| formula | space group | system | theory | remark | result |
|---|---|---|---|---|---|
| Pb4SeSnTe4 | I4mm | - | r²SCAN | - | harmonic average of the effective mass of holes over crystal directions 0.185 mₑ |
| Hf3S8Sn | P2/m | 2D slab, 2 layers | r²SCAN+rVV10 | - | harmonic average of the effective mass of holes over crystal directions 0.421 mₑ |
| CuF6MgNa | P312 | - | r²SCAN+rVV10 | doubtful | harmonic average of the effective mass of holes over crystal directions 6.291 mₑ |
| MgPb4S4Se | I4/m | - | GGA-PBEsol | - | harmonic average of the effective mass of holes over crystal directions 0.321 mₑ; mixing enthalpy with respect to I4 Pb4MgS5 and I4 Pb4MgSe5 3.901 meV/atom |
| Mg2S4SeZn3 | I-4m2 | - | r²SCAN | - | harmonic average of the effective mass of holes over crystal directions 0.533 mₑ |
| S4SnTe | C2/m | 2D slab, 1 layer | rVV10 | - | harmonic average of the effective mass of holes over crystal directions 0.563 mₑ |
| AtBaBiSr | R3m | - | r²SCAN+D4+SOC | - | harmonic average of the effective mass of holes over crystal directions 0.303 mₑ |
| Sn2PtS6 | C2/m | - | rev-vdW-DF2 | - | harmonic average of the effective mass of holes over crystal directions 0.768 mₑ; Voigt–Reuss–Hill shear modulus 26.81 GPa; Hill-averaged Young's modulus 66.01 GPa; Poisson's ratio from the Hill-averaged bulk and shear moduli 0.231 |
| Cu2HfSe2Te | C2/m | - | r²SCAN | - | harmonic average of the effective mass of holes over crystal directions 0.276 mₑ |
| KRhSSe | C2/m | - | GGA-PBEsol | - | harmonic average of the effective mass of holes over crystal directions 1.275 mₑ; Voigt–Reuss–Hill shear modulus 33.13 GPa; Hill-averaged Young's modulus 84.71 GPa; max. Γ phonon freq. (computed cell) 309.1 cm-1; mixing enthalpy with respect to P-3m1 KRhSe2 and P-3m1 KRhS2 11.06 meV/atom; Poisson's ratio from the Hill-averaged bulk and shear moduli 0.278 |
| BiSbSeTe2 | Cm | - | r²SCAN+D3(BJ) | - | harmonic average of the effective mass of holes over crystal directions 0.139 mₑ |
| SrMnTeO6 | P312 | - | HSE12 | - | harmonic average of the effective mass of holes over crystal directions 3.368 mₑ; highest spin magnetic moment among all atomic sites 2.795 μ_B |
| H3LiS2 | C2/m | - | r²SCAN+D3(BJ) | doubtful | harmonic average of the effective mass of holes over crystal directions 1.369 mₑ |
| Hf2S4Se2Zr | Cm | - | r²SCAN+rVV10 | - | harmonic average of the effective mass of holes over crystal directions 0.340 mₑ |
| AlInSe2 | Pmn21 | - | AM05 | - | harmonic average of the effective mass of holes over crystal directions 0.438 mₑ |
| BeZnSn2As4 | I-4 | - | vdW-DF3-opt2 | - | harmonic average of the effective mass of holes over crystal directions 0.068 mₑ |
| Mo5S3Se7 | Cm | - | rVV10 | - | harmonic average of the effective mass of holes over crystal directions 0.905 mₑ; Voigt–Reuss–Hill shear modulus 31.64 GPa; Hill-averaged Young's modulus 78.71 GPa; Poisson's ratio from the Hill-averaged bulk and shear moduli 0.244 |
| HfSe8Zr3 | R-3m | 2D slab, 1 layer | GAM | - | harmonic average of the effective mass of holes over crystal directions 0.188 mₑ |
| Bi2K2LiRb3 | R-3m | - | mBEEF | - | harmonic average of the effective mass of holes over crystal directions 1.122 mₑ |
| BeCl3Tl | C2/m | - | vdW-DF2 | - | harmonic average of the effective mass of holes over crystal directions 1.696 mₑ |
| AlGaS2Se | Cm | - | PBEsol+D3(BJ) | - | harmonic average of the effective mass of holes over crystal directions 1.040 mₑ |
| Al2GeO5 | Cmcm | - | GGA-PBEsol | - | harmonic average of the effective mass of holes over crystal directions 2.239 mₑ |
| CdIn2P4Sn | I-42m | - | GGA-PBEsol | - | harmonic average of the effective mass of holes over crystal directions 0.112 mₑ; Voigt–Reuss–Hill shear modulus 31.24 GPa; Hill-averaged Young's modulus 80.90 GPa; C11 92.92 GPa; C12 52.18 GPa; C13 52.48 GPa |
| HfPtS6Sn | P312 | - | r²SCAN+rVV10+SOC | doubtful | harmonic average of the effective mass of holes over crystal directions 1.215 mₑ |